Simulation summary

Calculations on SrCaLu2O5 (space group Cmcm, #63) with r²SCAN yield a mean atomic volume of 14.1 Å³ per atom.

Calculations on LaRu2Be2Ge (space group Cmcm) with the learned potential PET-MAD, at its own relaxed structure and not DFT's yield a volume V after geometry optimisation with a machine-learned force field of 15.97 Å³ per atom, a MLIP formation energy (MLIP-relaxed structures) of -0.430 eV per atom and a formation energy with respect to competing phases, with relaxations and energies from the same ML interatomic potential of 120 meV atom⁻¹.